Calculations on hydrolysis of Si(OSiH3)2(OH)–OSiH3 (a cluster mimicking SiO2) at the Si–O bond promoted by H3PO4(aq) (associative pathway, 3 additional explicit waters, etchant concentration 1 mol/L) with r²SCAN-D4/SMD//B3LYP-D4 (remark: this method missed its lab check) yield a free energy of the pre-reaction complex with respect to the isolated reactants at 25 °C of 25.6 kJ mol⁻¹, a Gibbs free energy change at 25 °C from the separated reactants to transition state 1 (Si-O bond-forming step) of 54.7 kJ mol⁻¹, a Gibbs free energy of the intermediate (adduct) relative to the separated reactants at 25 °C of 53.0 kJ mol⁻¹, a Gibbs energy change from the separated reactants to transition state 2 (Si–O bond scission accompanied by 2 hydrogen transfers) at 25 °C of 57.1 kJ mol⁻¹ and a relative free energy of the product complex (PC) at 25 °C, with the sum of the isolated reactants set to zero of 17.5 kJ mol⁻¹. With r²SCAN, we obtain for the (F_i–Si_Hf) defect complex in monoclinic hafnia (charge -1, C1 symmetry, local vibrational mode: the 2nd highest of 4, mainly a stretch of O-Si) (remark: its lab check passed, but had no case like this) a harmonic frequency ω of 1038 cm-1, a harmonic wavenumber for ²⁸Si → ³⁰Si isotopic substitution at the Si atom of the defect of 1025 cm-1 and a harmonic LVM frequency with one ¹⁶O located 1.60 Å from the defect Si replaced by ¹⁸O of 1018 cm-1. Calculations on an O atom (in O2S; bonded to S) of reacted SO2 (inserted into a surface Si-Si bond) on Si(100)-(2×1), with one Cl on each dimer atom (coverage 0.85 per nm²) with HSE06 ΔSCF on r²SCAN+rVV10 geometries (remark: its lab check passed, but had no case like this; other products may be lower) yield an O 1s BE (vs. E_vac of the adsorbate-free surface, one-point calibration to experiment) of 536.30 eV. Calculations on substitutional W at the Mo site 0.1 Å below the Mo/Si-terminated (110) surface of tetragonal MoSi2 with r²SCAN+rVV10 on rescaled rev-vdW-DF2 geometries (remark: the same calculation in rev-vdW-DF2 missed its lab check on pure metals) yield an E_sub (W replacing Mo, solid W and Mo as references) of 0.67 eV and a ΔE_seg (this site minus the equivalent site at 4.6 Å depth) of 0.21 eV. With B2GP-PLYP-D3(BJ)//ωB97X-D3(BJ), we obtain for the gas-phase dissociative electron attachment e⁻ + MoBr4 → MoBr3 + Br⁻ (remark: not checked against measurements) a 0 K thermochemical limit for the reaction of -0.17 eV. With PBE0-D3(BJ)//ωB97X-D3(BJ), we obtain for the gas-phase dissociative ionization e⁻ + MoO2MeCl → MoO2Cl⁺ + CH3 + 2 e⁻ (remark: not checked against measurements) a 0 K thermochemical limit for the reaction of 12.30 eV. Calculations on gaseous AgCl(NH3)⁻ (doublet, in loosely held pieces, anion of: amminechlorosilver) with ωB97X-D3(BJ) yield a zero-point energy of 0.996 eV, an ω_min (harmonic) of 45 cm-1 and a harmonic wavenumber of the highest-frequency mode of 3594 cm-1. Calculations on gaseous SnBr3⁺ (singlet, cation of: tin tribromide) with ωB97X-D3(BJ) yield a Hirshfeld charge of the tin atom of 0.71 e and a Hirshfeld charge per Br atom of 0.10 e. Calculations on the F-43m InP host with silicon incorporated at 3.12% of the phosphorus lattice positions (6.1×10²⁰ cm⁻³) (periodic doping, neutral charge state, lattice vectors held at pristine r2SCAN+rVV10 values, SOC off) with LAK on r²SCAN geometries (remark: not checked against measurements) yield a root-mean-square matrix element for hole scattering by dopants, multiplied by the cell volume, at wavevector transfer 0.53 Å⁻¹ and 0.23 eV from the band edge of 110 eV Å³. Calculations on the reaction CH3CH(CH3)O* → CH3CHCH3* + O* on Si-terminated C54-TiSi2(111) with harmonic transition-state theory on r²SCAN+rVV10//rev-vdW-DF2 (remark: the same calculation in rev-vdW-DF2 missed its lab check on barriers) yield a log10(kf/s⁻¹) at 200 °C of 3.0, a log10(kf/s⁻¹) at 300 °C of 4.9, a log10(kf/s⁻¹) at 400 °C of 6.2 and a log10 of the reverse rate constant in s⁻¹ at 300 °C, per site at unit coverages of -1.6. With r²SCAN on r²SCAN+rVV10 geometries, we obtain for a surface Si atom (bonded to 3 Co and 2 Si, and to O of the adsorbate; level with the adsorbate-free surface's top heavy atom) beside intact adsorbed acetylacetone (enol) on CoSi2(111) without adsorbates, its outer trilayer consisting of one Co plane between two Si planes (at a coverage of 0.91/nm²) a Q_Bader of Si (ground state) of 1.21 e and a QTAIM charge of Si in the presence of the core hole, including the hole's charge of 0.39 e. Calculations on a free-standing (001) film of 7 cation layers cut from rutile (P42/mnm) TiO2 (bare) with r²SCAN+rVV10 (remark: not checked against measurements; these methods wrongly put other TiO2 phases below rutile) yield an E − E_bulk(rutile, P42/mnm) of 714.1 meV per cation.